At the r²SCAN+D3(BJ) level, a sheet of 2H-SnS₂ in #164 (2 ML) shows a calculated smallest direct gap of 2.063 eV. Experimentally, bulk SnS2 (CdI2 type, P-3m1) has a smallest direct gap of 2.88 eV (single crystal, forbidden direct transitions, optical absorption).

According to rev-vdW-DF2, Bi on the Te site (site 3 of 3) in trigonal MoWSeTe₃ in #156 (1 of 12 replaced) (remark: doubtful: the moment doesn't fit the electron count, so bands are partly filled on this k-mesh) has a M_tot per cell of 0.703 Bohr magnetons and a largest atomic spin magnetic moment of 0.077 Bohr magnetons.

At the PBE+D3(BJ) level, trigonal Hf₄SeS₇ in #156 shows a directionally averaged hole effective mass (harmonic mean) of 0.635 m_e, a polycrystalline shear modulus in the Voigt-Reuss-Hill approximation of 27.73 GPa, a Young's modulus (Voigt–Reuss–Hill average) of 67.03 GPa, an ω_max(Γ) of the simulation cell of 327.7 1/cm and a ΔH_mix relative to HfS₂ (P3̄m1) and HfSe₂ (P3̄m1) of 1.193 meV per atom.

At the PET-MAD-S 1.6+D3(BJ) (machine-learned potential) level, a (101̄0) slab of wurtzite LiBr (film thickness 7.2 Å) shows a surface formation energy of 0.3 J/m^2.

At the DFT (PBE) level, the neutral Hf vacancy in cubic HfBaS₃ (40-atom supercell) shows an average outward displacement of the defect's nearest neighbors of 0.018 Å and a maximum change in position of a host atom of 0.252 Å.

According to DFT (r2SCAN), the (010) surface of IrCu2Al3 in Cmmm (18.8 Å film) has a density of electronic states g(E) within roughly 0.2 eV on either side of the Fermi level of 0.300 states/eV per atom.

At the SevenNet-l3i5 (machine-learned potential) level, BiSb5As6 in Cm shows a B_0 of 27 GPa.

According to DFT (PBE), a (100) slab of tetragonal Ga₃As₂Sb in #119 (film thickness 10.3 Å) has an electron affinity of 4.1 eV.

According to DFT (PBE), rhombohedral AlFeLa₂O₆ in #148 (remark: not the ground state; doubtful) has a directionally averaged hole effective mass (harmonic mean) of 2.184 m_e.

At the DFT (PBEsol) level, tetragonal Ti₂Ca₄SiGeO₁₂ in #139 shows a calculated density of 4.297 g/cm³, a ⟨d_NN⟩ of 1.986 Å, a lattice constant a of 5.341 Å, a unit-cell edge length c of 14.87 Å, a mean nearest-neighbour (NN) distance of silicon for a coordination number of 6 of 1.804 Å and a mean nearest-neighbour (NN) distance of germanium for a coordination number of 6 of 1.898 Å.

According to DFT (PBEsol), Zn on the Al site in tetragonal Al₂CuIr in #123 (12.5% Zn substitution) has a density of electronic states g(E) within roughly 0.4 eV on either side of the Fermi level of 0.267 states/eV per atom.

At the PET-OMat-S (machine-learned potential) level, a sheet of HfTiTe10 in Amm2 (1 layer) (remark: doubtful: it includes the strain energy of another functional's geometry) shows a formation energy of -0.4 eV atom⁻¹.

At the SCAN level, tetragonal Hf₂CN in #123 shows a calculated bandgap of 0.0 eV.

According to WC, cubic Mo₂TaNb in #225 has a calculated bandgap of 0.0 eV.

At the PET-OMat-S (machine-learned potential) level, Fe4Pt5Ni7 in Cmm2 shows a B_0 of 137 GPa.

At the DFT (PBE) level, cubic MoSBr in #216 shows a lattice constant a of 10.06 Å, a calculated density of 5.417 g/cm³, a ⟨d_NN⟩ of 2.496 Å and a minimum atomic pair distance r_min of 2.351 Å.

At the WC level, monoclinic ZrHf₃Pb₄S₁₂ in #6 (remark: doubtful: it includes the strain energy of another functional's geometry) shows a ΔH_mix relative to PbZrS₃ (Pnma) and PbHfS₃ (Pnma) of 0.153 meV per atom.

At the MACE-MPA-0 (machine-learned potential) level, the (010) surface of TiWAl6 in C2/m (7.6 Å film) shows a surface formation energy of 1.8 J/m^2.

At the r²SCAN+SOC level, a (112̄0) slab of trigonal Ge₃Sn in #156 (H-terminated 8.3 Å slab) (remark: doubtful: it includes the strain energy of another functional's geometry) shows an E_surf with the bulk solid and H₂ molecules as reference states of 0.315 J/m^2.

According to hybrid DFT (HSE06), a (010) film of SnCd₂O₄ (approx. thickness 10 Å, Mg instead of the outermost Cd) has a VBM depth below vacuum of 7.6 eV.

According to PBE+D3(BJ), a sheet of monoclinic Mo₄Se₅S₃ in #8 (2 ML) has a directionally averaged hole effective mass (harmonic mean) of 1.210 m_e.

According to PBE+rVV10L, Au on the Co site (next to 6 Co and 6 Cu) in hexagonal AgCuCo₂ in #187 (25% Au substitution) (remark: doubtful) has a M_tot per cell of 4.95 Bohr magnetons.

According to DFT (PBEsol), a neutral C-on-Si antisite in hexagonal NbSiC₂ in #186 (32-atom supercell) has a density of electronic states g(E) within roughly 0.4 eV on either side of the Fermi level of 0.346 states/eV per atom.

At the DFT (LDA) level, a (110) slab of tetragonal ZnBeO₂ in #122 (film thickness 6.1 Å) (remark: doubtful: it includes the strain energy of another functional's geometry) shows a surface formation energy of 1.8 J/m^2.